Calculated properties

CuNi₅Te₈ (#216) / r2SCAN / average atomic basin volume of copper from Bader analysis: 16.6 Å3 / average atomic basin volume of nickel from Bader analysis: 13.2 Å3 / average atomic basin volume of tellurium from Bader analysis: 28.3 Å3
Zn₉Mn₃(PO₄)₈ (#2) / r2SCAN+U / effective density of states for holes at room temperature: 9.1e+20 per cm³ / spacing between the uppermost valence band and the next one of like spin: 0.00 eV / ΔE to VB top of opposite spin: 0.02 eV
NaTlCaBr₆ (#163) / r2SCAN+rVV10 / average Na Bader charge: 0.88 e / average Tl Bader charge: 1.18 e / average Ca Bader charge: 1.56 e / average Br Bader charge: -0.60 e
Zr₂Co (#12) / r2SCAN / Fermi-level DOS projected onto Zr 4d orbitals (per eV per Zr atom): 0.77 / Fermi-level DOS projected onto Co 3d orbitals (per eV per Co atom): 0.51
C16H11FeNO5S2 (P-1) / r2SCAN+rVV10 / enthalpy of formation: -0.20 eV atom⁻¹
Ba₃ThF₁₀ (#63) / HSE06 / computed bandgap energy: 8.79 eV
SrCa₂LaCu (#123) / r2SCAN / average Sr Bader charge: 0.72 e / average Ca Bader charge: 1.13 e / average La Bader charge: -0.28 e / average Cu Bader charge: -2.71 e
C₆H₁₅NO₂ (#2) / r2SCAN+rVV10 / electron effective mass at 26° from [11̄1̄]: 1.1 m_0 / electron effective mass at 5° from [111]: 1.8 m_0 / electron effective mass at 16° from [011̄]: 11 m_0
LiBaF₄ (#2) / r2SCAN / net magnetization: 0.17 μB per atom
TlAgF₄ (#65) / r2SCAN / distance to the convex hull: 44 meV per atom / crystal binding energy relative to isolated atoms: 3.11 eV atom⁻¹ / mass per unit volume: 6.43 g/cm3 / formation energy per atom including spin-orbit coupling: -1.679 eV atom⁻¹
Ba₂AgZn₄Ge₃ (#115) / r2SCAN / free-carrier plasma frequency: 3.16 eV / RMS Fermi velocity: 4.72 ×10⁵ m/s / ρ_0 × λ: 31.2 ×10⁻¹⁶ Ω m² / lowest free-carrier plasma energy: 2.58 eV / largest principal plasma frequency: 3.41 eV / figure of merit ρλ along the optimal transport axis: 27.8 ×10⁻¹⁶ Ω m²
Rb4AmF10 (C2/m) / r2SCAN / NN F–F separation: 2.00 angstrom / NN Am–F separation: 2.18 angstrom / NN Rb–F separation: 2.73 angstrom
K₂Pa₂NpSe₆ (#12) / r2SCAN+rVV10 shifted to the HSE06 gap / index of refraction at 589 nm for light polarized 28° from the c-axis: 2.26 / refractive index at 589 nm for light polarized at 11° to a: 2.58 / b-axis refractive index at 589 nm: 2.78
Ca₂Ag₃AlGe₄ (#115) / r2SCAN / wavelength of the dip in reflectivity: 540 nm / R at the reflectance dip: 42 %
CaLaGaGe (#38) / r2SCAN / Fermi-level DOS projected onto Ca 3d orbitals (per eV per Ca atom): 0.30 / Fermi-level DOS projected onto La 5d orbitals (per eV per La atom): 0.66 / Fermi-level DOS projected onto La 4f orbitals (per eV per La atom): 0.045 / Fermi-level DOS projected onto Ga 4s orbitals (per eV per Ga atom): 0.008 / Fermi-level DOS projected onto Ga 4p orbitals (per eV per Ga atom): 0.31 / Fermi-level DOS projected onto Ge 4s orbitals (per eV per Ge atom): 0.009
MgCdSeS (P3m1) / r2SCAN+rVV10 / electron DOS effective mass: 0.20 m_0 / CB effective density of states at room temperature: 2.2e+18 per cm³ / spacing of the two lowest CBs: 1.97 eV / hole eff. mass: 1.6 m_0 / m_dh*: 2.6 m_0 / effective density of states for holes at room temperature: 1e+20 per cm³
La₄CuTe₃ (#13) / r2SCAN+rVV10 / spontaneous magnetization: 0.024 T / electron spin polarisation at ε_F: -13 %
K₂PmInCl₆ (#146) / r2SCAN+rVV10 / electron effective mass in the ab plane: 3.3 m_0 / electron mass parallel to the c-axis: 2.8 m_0
Zr2AlGe (P21/m) / r2SCAN / reflectance (λ = 450 nm): 46 % / reflectance (λ = 550 nm): 47 % / reflectance (λ = 633 nm): 47 % / reflectance (λ = 650 nm): 47 %
Cs2HAsO4·2H2O (P21/c) / r2SCAN shifted to the HSE06 gap / index of refraction at 589 nm for light polarized 6° from the c-axis: 1.58 / b-axis refractive index at 589 nm: 1.59 / refractive index at 589 nm nearly normal to the bc plane: 1.60
Mn₃Fe₂Si₃ (#193) / r2SCAN / spontaneous magnetization: 1.54 T / electron spin polarisation at ε_F: -21 %
Sc₁₀Bi₃Te₃ (#189) / r2SCAN / enthalpy of formation: -0.81 eV atom⁻¹
VS (#187) / r2SCAN / unscreened intraband plasma energy: 3.90 eV / lowest plasmon energy ħω_pl: 22.72 eV / solar absorptance at zero transmittance: 47 % / luminous transmittance of a 10 nm thick film: 21 % / average interband contribution to Im(ε) in the 800–2500 nm range: 27
CaLaAl (#166) / r2SCAN / plasmonic FOM (−Re ε/Im ε) at 633 nm: 0.13 / solar absorptance at zero transmittance: 42 % / luminous transmittance of a 10 nm thick film: 20 % / width of the energy range where the principal components of Re ε differ in sign: 0.00 eV / average interband contribution to Im(ε) in the 800–2500 nm range: 30
Au₆Zn₅Al (#12) / r2SCAN / Fermi-level DOS projected onto Au 5d orbitals (per eV per Au atom): 0.053 / Fermi-level DOS projected onto Zn 3d orbitals (per eV per Zn atom): 0.004 / Fermi-level DOS projected onto Al 3p orbitals (per eV per Al atom): 0.28
CrSbO₄ (#119) / r2SCAN+U shifted to the HSE06 gap / long-wavelength refractive index: 2.00 / clamped-ion dielectric permittivity ε(∞): 4.00 / refractive index n (λ = 589 nm): 2.06 / long-wavelength refractive-index anisotropy: 0.010 / birefringence Δn at 589 nm: 0.013 / V_d: 23
SrAl₂As₂ (#166) / r2SCAN+rVV10 / valence-band hole effective mass within the ab plane: 0.50 m_0 / m_h* along c: 0.091 m_0
Dy₂W₃O₁₂ (#15) / r2SCAN / electron DOS effective mass: 2.8 m_0 / CB effective density of states at room temperature: 1.2e+20 per cm³ / spacing of the two lowest CBs: 0.00 eV / hole eff. mass: 4.8 m_0 / m_dh*: 6.7 m_0 / effective density of states for holes at room temperature: 4.4e+20 per cm³
La₂CuAu₃Ga₄ (#115) / r2SCAN / enthalpy of formation: -0.69 eV atom⁻¹
CeAg₂S₃ (#65) / r2SCAN / enthalpy of formation: -1.07 eV atom⁻¹
HfRh₆In₅ (#65) / r2SCAN / imaginary part of the interband dielectric function at 0.5 eV: 33 / imaginary part of the interband dielectric function at 0.75 eV: 22 / imaginary part of the interband dielectric function at 1 eV: 27 / imaginary part of the interband dielectric function at 1.25 eV: 23 / imaginary part of the interband dielectric function at 1.5 eV: 18 / imaginary part of the interband dielectric function at 2 eV: 17
K₄SnS₄ (#137) / r2SCAN+rVV10 / average K Bader charge: 0.82 e / average Sn Bader charge: 1.54 e / average S Bader charge: -1.20 e